DFT results

* V_O defect in the interface region of a-Al2O3 on a-In3GaZn2O8, interface 1, depth 2.0 Å into a-Al2O3, CN(Al) = 2, CN(In) = 1: HSE06 (remark: one site in one model; a metastable level; includes a wider rearrangement of the stack; not converged with the cell's size; this method missed its lab check) ε(+1/0) − E_VBM, a-In3GaZn2O8 2.20 eV, thermodynamic transition level (+1/0), energy below the conduction band minimum of amorphous In3GaZn2O8 0.06 eV, ε(+1/0) − E_VBM, a-Al2O3 2.13 eV, thermodynamic transition level (+1/0), energy below the conduction band minimum of amorphous Al2O3 3.31 eV
* amorphous Al2O3 with 7.2 OH groups/nm², surface Al atom (bonded to 5 O, and to F of the adsorbate; 2.1 Å below the adsorbate-free surface's top heavy atom) beside intact adsorbed CH2F2, surface coverage 0.90 nm⁻²: r²SCAN+rVV10 (remark: one small patch, and a learned potential made the glass; the surface is metastable, as it has a lower form) min. Al-O bond distance 1.82 Å, maximum Al–O bond length 1.96 Å, Al–F bond length to the adsorbate 2.16 Å
* LaCp3 adsorbed on bare Cu(111), non-dissociative adsorption, θ = 1.14 nm⁻²: r²SCAN+rVV10 in VASP (remark: this method missed its lab check; at best metastable, as a reacted form is lower in r2SCAN+rVV10) adsorption energy (negative if bound) -1.31 eV
* polar o-ZrO2 co-doped on the cation sublattice with La (3.12%) and Ta (3.12%), all stresses relaxed to zero, one SQS model Zr30LaTaO64, homogeneous (not domain-wall) switching with polar and spacer layers swapped: PBEsol (remark: the same calculation in r2SCAN+rVV10 missed its lab check; the saddle didn't fully converge; another path to the same state is lower; real films switch at far lower fields) intrinsic coercive field for forward switching, from the steepest slope of the energy path 13.5 MV/cm, homogeneous-switching coercive field from the path's steepest slope, backward 13.8 MV/cm
* Si(100) (2×1) reconstructed surface with every dimer atom capped by one H, reaction Si-H* + SiMe3(NMe2) → Si-SiMe3* + HNMe2 (SiMe3(NMe2) = (dimethylamino)trimethylsilane), lateral cell area 1.18 nm², under 10 Pa of gas: transition-state theory on ωB97M-V//r²SCAN+rVV10 (remark: r2SCAN+rVV10 missed its lab check on sticking probabilities) Arrhenius activation energy at 250 °C, relative to the adsorbed state 1.45 eV, decadic logarithm of the rate coefficient in s⁻¹ for reaction out of the adsorbed state at 250 °C -2.9, lg(k_rev/s⁻¹), T = 250 °C 0.0, log10 of the reaction probability at 250 °C -15.8
* Ta(CH3)3 adsorbed on Si-terminated TaSi2(10-12): rev-vdW-DF2 (remark: the surface itself rearranges) Bader charge on the adsorbate (net) 0.04 e, change in work function due to adsorption of one adsorbate per 1.53 nm² -0.34 eV, highest harmonic vibrational frequency of the adsorbate 3000 1/cm
* gaseous tris(diethylamido)gallium (Ga(NEt2)3), Ga atom (bonded to 3 N), isolated molecule: RPBE ΔSCF on r²SCAN+rVV10 geometries (remark: its lab check passed, but lacked some of these elements) shift in gallium 2p3/2 core-electron binding energy (ΔCEBE) from Ga bonded to 3 C in the free Ga(CH₃)₃ molecule -0.75 eV
* AlMe3 adsorbed on GaN(0001), with NH2 on three in four of the top Ga atoms and NH3 on the rest, coverage 0.95 per nm², intact: RPBE-D3//r²SCAN+rVV10 (remark: not checked against measurements; the slab has an unscreened polarization field; counts from the monomer, though the vapour can be largely dimers) adsorption energy (negative if bound) -0.99 eV
* bare W(110), reaction Hf(NO3)4 → HfN4O12* (with its ring open) at a full inhibitor layer of acetic acid (bound by AcOH → C2H3O2* + ½ H2; 7.4 per nm²), less one molecule per cell,, 1.48 nm² cell: r²SCAN+rVV10 (remark: an unconfirmed saddle; the inhibitors move aside, over an unknown barrier) N–O distance of the forming or breaking bond in the activated complex 1.35 Å, N–W distance of the forming or breaking bond in the activated complex 3.63 Å, O–W distance of the forming or breaking bond in the activated complex 1.99 Å
* the reaction CH3OH* → CH3O* + H* on Al-terminated γ-TiAl(110): harmonic transition-state theory on RPBE//rev-vdW-DF2 log10 k_fwd (s⁻¹) at 200 °C 9.2, log10 k_fwd (s⁻¹) at 300 °C 9.8, log10 k_fwd (s⁻¹) at 400 °C 10.3, log10 kb (s⁻¹ per site, unit coverages) at 300 °C 1.3, log10 of the reactive sticking coefficient at 300 °C -4.0
* gaseous Ge(dmamp)⁻, rearranged, anion of: (1-dimethylamino-2-methyl-2-propoxo)germanium: ωB97M-V//ωB97X-D3(BJ) multiplicity of the electronic ground state 3
* aqueous-phase reaction between H2O2 and Nb(O)(OH)2(ONb(O)(OH)2) producing Nb(O)(OH)3 and Nb(O)(OH)2(OOH), undissociated species, c = 1 mol/L, pure H2O as implicit solvent only: LC-ωPBE-D3(BJ)/SMD//B3LYP-D4 (remark: checked against only a few measurements) free energy of reaction ΔGr (T = 25 °C) 22.4 kJ/mol
* amorphous InGaZnO4 with a low mass density of 5.24 g cm⁻³, Zn atom (bonded to 4 O at 1.89 to 1.98 Å), non-defective cell, melt-quench realization 5: LAK on r²SCAN geometries (remark: such values missed their lab check; a learned potential made the glass) zinc-67 quadrupolar coupling C_Q 21.7 MHz
* AlHCl* → AlCl* + H* on Al/Ir-terminated IrAl(110): harmonic transition-state theory on optB88-vdW//rev-vdW-DF2 (remark: the same calculation in rev-vdW-DF2 missed its lab check on barriers) log10 kb (s⁻¹ per site, unit coverages) at 300 °C 10.7
* SiOC(CH3)(CHC(CH3)(O)) adsorbed on the Ru(10-11) surface: r²SCAN+rVV10//rev-vdW-DF2 (remark: the same calculation in rev-vdW-DF2 missed its lab check) energy of formation from CH4(g), H2O(g), SiH4(g) and H2(g) 1.66 eV
* one K atom on free-standing monolayer h-BN with a six-atom hole (one ring) whose 6 rim atoms each carry one H, where it lands, in a periodic sheet of 72 atoms: r²SCAN+rVV10 E_HOMO − E_vac (atom side) -2.52 eV, LUMO level, with the atom-side vacuum level as zero -1.77 eV